The reaction [C5H9O2]* + Hf(NMe2)4 → NMe2* + [C5H9O2]Hf(NMe2)3 (Hf(NMe2)4 = tetrakis(dimethylamido)hafnium) at a full inhibitor layer of pivalic acid (bound by tBuCOOH + OH* → C5H9O2* + H2O; 2.8 per nm²), less one molecule per cell, on amorphous SiO2 with 4.1 OH per nm² (1.45 nm² cell) was studied in r²SCAN+rVV10 (remark: an unconfirmed saddle; one patch of a glass that a learned potential made; the slab has a lower form), where its r‡(Hf–O) for the reacting atoms equals 3.95 Å, its r‡(N–Si) for the reacting atoms equals 2.65 Å, its r‡(Hf–N) for the reacting atoms equals 2.24 Å and its r‡(O–Si) for the reacting atoms equals 1.68 Å.

Within r²SCAN+rVV10, the reaction [C3H7O]* + HfCl4 → Cl* + [C3H7O]HfCl3* at a full inhibitor layer of isopropanol (bound by iPrOH → C3H7O* + ½ H2; 3.8 per nm²), less one molecule per cell, on bare (0001) face of ruthenium (1.57 nm² cell) (remark: an unconfirmed saddle) is found to have a r‡(Hf–O) for the reacting atoms of 1.98 Å, a r‡(Hf–Cl) for the reacting atoms of 3.09 Å and a r‡(Cl–Ru) for the reacting atoms of 2.49 Å.

Within r²SCAN+rVV10, the reaction [CH3O]* + Hf(NMe2)4 → NMe2* + [CH3O]Hf(NMe2)3 (Hf(NMe2)4 = tetrakis(dimethylamido)hafnium) at a full inhibitor layer of trimethoxy(propyl)silane (bound by Si(nPr)(OMe)3 → SiC5H13O2* + CH3O*; 1.3 per nm²) on bare C54-TiSi2(001) (1.57 nm² cell) (remark: an unconfirmed saddle; the slab has a lower form) is found to have a r‡(Hf–O) for the reacting atoms of 3.03 Å, a r‡(Hf–N) for the reacting atoms of 2.07 Å and a r‡(N–Si) for the reacting atoms of 3.21 Å.

Within r²SCAN+rVV10, the reaction [C2H3O2]* + Hf(NMe2)4 → NMe2* + [C2H3O2]Hf(NMe2)3* (Hf(NMe2)4 = tetrakis(dimethylamido)hafnium) at a full inhibitor layer of acetic acid (bound by AcOH → C2H3O2* + ½ H2; 5.6 per nm²), less one molecule per cell, on pristine TiN(100) (1.78 nm² cell) is found to have a r‡(Hf–O) for the reacting atoms of 2.26 Å, a r‡(N–Ti) for the reacting atoms of 2.07 Å and a r‡(Hf–N) for the reacting atoms of 3.05 Å.

The reaction [C5H7O2]* + Hf(NMe2)4 → NMe2* + [C5H7O2]Hf(NMe2)3* (Hf(NMe2)4 = tetrakis(dimethylamido)hafnium) at a full inhibitor layer of acetylacetone (enol) (bound by Hacac + OH* → C5H7O2* + H2O; 3.1 per nm²) on amorphous Ta2O5 with 4.7 OH per nm² (1.27 nm² cell) was studied in r²SCAN+rVV10 (remark: an unconfirmed saddle; one patch of a glass that a learned potential made; the slab has a lower form), where its r‡(Hf–O) for the reacting atoms equals 2.18 Å, its r‡(N–Ta) for the reacting atoms equals 2.05 Å, its r‡(Hf–N) for the reacting atoms equals 2.80 Å and its r‡(O–Ta) for the reacting atoms equals 3.39 Å.

The reaction [CH2O]* + Hf(NMe2)4 → NMe2* + [CH2O]Hf(NMe2)3* (Hf(NMe2)4 = tetrakis(dimethylamido)hafnium) at a full inhibitor layer of trimethoxy(propyl)silane (bound by Si(nPr)(OMe)3 → SiC5H13O2* + CH2O* + ½ H2; 2.0 per nm²) on bare (110) face of tungsten (1.48 nm² cell) was studied in r²SCAN+rVV10 (remark: an unconfirmed saddle), where its r‡(Hf–O) for the reacting atoms equals 2.02 Å, its r‡(Hf–N) for the reacting atoms equals 3.07 Å and its r‡(N–W) for the reacting atoms equals 2.12 Å.

The reaction [C5H7O2]* + Hf(OtBu)4 → OtBu* + [C5H7O2]Hf(OtBu)3* (Hf(OtBu)4 = tetrakis(tert-butoxo)hafnium) at a full inhibitor layer of acetylacetone (enol) (bound by Hacac + OH* → C5H7O2* + H2O; 3.3 per nm²) on amorphous HfO2 with 6.7 OH per nm² (1.19 nm² cell) was studied in r²SCAN+rVV10 (remark: an unconfirmed saddle; one patch of a glass that a learned potential made), where its reacting hafnium–oxygen distance at the transition state, shortest of 4 equals 2.04 Å and its longest of 4 reacting Hf–O distances in the TS geometry equals 3.52 Å.

Within r²SCAN+rVV10, the reaction Hf(OtBu)4 → Hf(OtBu)3* + OtBu* (Hf(OtBu)4 = tetrakis(tert-butoxo)hafnium) at a full inhibitor layer of ethanol (bound by EtOH → C2H5O* + ½ H2; 4.7 per nm²), less one molecule per cell, on bare Cu(111) (1.48 nm² cell) (remark: includes a rearrangement of the surface; the inhibitors move aside, over an unknown barrier) is found to have a r‡(Hf–O) for the reacting atoms of 3.24 Å and a r‡(O–Cu) for the reacting atoms of 1.93 Å.

Within r²SCAN+rVV10, the reaction [C2F3O2]* + HfCl4 → Cl* + [C2F3O2]HfCl3 at a full inhibitor layer of CF3COOH (bound by CF3COOH + NH2* → C2O2F3* + NH3; 3.4 per nm²) on a-Si3N4 slab terminated by NH2 (4.3 nm⁻²) and NH (4.3 nm⁻²) (1.16 nm² cell) (remark: one patch of a glass that a learned potential made; the slab has a lower form) is found to have a r‡(Hf–O) for the reacting atoms of 2.24 Å, a r‡(Cl–Si) for the reacting atoms of 2.22 Å, a r‡(Hf–Cl) for the reacting atoms of 2.65 Å and a r‡(O–Si) for the reacting atoms of 2.19 Å.